Relaxed structures from a DFT study of interstitial P in GeSi3 (P-4m2)

They can include metastable forms and reference structures, such as a clean host or a free molecule. Learned potentials proposed many of the starting structures, and made any amorphous part.

A periodic cell (Ge12PSi36, charge -1), relaxed in r2SCAN with forces of up to 0.25 eV/Å left:
49
Lattice="-3.8855 -7.7711 -5.4926 3.8855 -7.7711 5.4926 -7.7711 3.8855 5.4926" pbc="T T T"
P -3.141 -7.964 -4.193
Si -5.868 -5.843 -2.726
Si -1.907 -9.865 -2.633
Si -1.941 -7.775 -1.509
Si -5.848 -7.8 -1.42
Si -5.876 -3.89 -1.408
Si -1.957 -3.83 -1.388
Si -1.887 -11.773 -1.334
Ge -3.857 -7.743 -0.088
Ge -0.053 -7.736 -0.015
Ge -7.845 -3.901 0.002
Ge -3.921 -3.888 -0.006
Ge 0.023 -11.669 0.073
Si -3.84 -9.67 1.294
Si -0.035 -5.774 1.328
Si -0.028 -9.663 1.365
Si -7.822 -5.864 1.397
Si -3.91 -5.842 1.378
Si -3.924 -1.953 1.391
Si -7.806 -1.926 1.373
Si 0.009 -13.591 1.533
Si -0.043 -2.189 1.664
Si -5.762 -9.662 2.61
Si -1.953 -9.725 2.718
Si 1.905 -9.745 2.708
Si -5.86 -5.849 2.733
Si -1.955 -5.839 2.718
Si 1.893 -5.835 2.694
Si -5.87 -1.951 2.733
Si -2.042 -2.018 2.818
Si -9.673 -1.866 2.792
Si -5.713 -11.634 3.848
Si 1.871 -7.798 3.959
Si -5.85 -7.797 4.061
Si -1.939 -7.788 4.053
Si -5.868 -3.899 4.072
Si -1.995 -3.949 4.127
Si -5.842 -0.001 4.063
Ge -7.744 -10.881 4.763
Ge -3.891 -7.777 5.449
Ge 0.016 -7.789 5.464
Ge -3.938 -3.921 5.51
Ge 0.002 -3.904 5.479
Ge -3.905 -0.016 5.475
Ge -7.786 0.06 5.465
Si -3.92 -5.87 6.879
Si 0.005 -5.855 6.857
Si -3.904 -1.954 6.872
Si -1.94 -5.881 8.169

A periodic cell (Ge12PSi36, charge +1), relaxed in r2SCAN with forces of up to 0.14 eV/Å left:
49
Lattice="-3.8855 -7.7711 -5.4926 3.8855 -7.7711 5.4926 -7.7711 3.8855 5.4926" pbc="T T T"
P -2.917 -7.824 -3.533
Si -5.865 -5.815 -2.709
Si -5.784 -7.785 -1.424
Si -1.953 -7.742 -1.358
Si -5.856 -3.878 -1.376
Si -1.957 -11.738 -1.346
Si -1.948 -3.793 -1.348
Ge -7.729 -7.786 -0.022
Ge -3.888 -7.783 0.035
Ge -7.805 -3.875 0.043
Ge -3.907 -3.895 0.02
Si -3.868 -9.724 1.402
Si -0.02 -9.72 1.384
Si -7.734 -5.859 1.382
Si -3.879 -5.831 1.412
Si -0.01 -5.807 1.393
Si -3.904 -1.965 1.41
Si -7.757 -1.903 1.399
Si -0.035 -13.539 1.464
Si -0.067 -2.036 1.493
Si -5.815 -9.692 2.705
Si -5.815 -5.821 2.749
Si -1.938 -5.829 2.747
Si -1.941 -9.726 2.755
Si -9.618 -5.929 2.784
Si -2 -1.99 2.795
Si -5.83 -1.936 2.753
Si -9.641 -1.813 2.788
Si -5.761 -11.643 3.999
Si 1.835 -7.779 4.024
Si -5.794 -7.772 4.057
Si -1.928 -7.775 4.069
Si -5.822 -3.884 4.081
Si -1.963 -3.918 4.113
Si -5.778 0.012 4.064
Ge -7.731 -7.752 5.45
Ge -3.867 -7.764 5.474
Ge -0.023 -7.79 5.516
Ge -7.748 -3.876 5.496
Ge -3.902 -3.898 5.51
Ge -0.023 -3.896 5.516
Ge -7.716 -0.005 5.453
Si -3.888 -5.84 6.886
Si 0.002 -5.843 6.887
Si -3.88 -1.946 6.88
Si -5.83 -5.834 8.212
Si -1.937 -5.841 8.208
Si -5.82 -1.94 8.222
Ge -3.898 -3.848 10.747
